We ran r2SCAN+rVV10 on TeS2 (R-3m) and found that its total magnetic moment per atom is 0.00 μB/atom. We ran r2SCAN on Mg2AsF (P2_1/m) and found that its total magnetic moment per atom is 0.00 μB/atom.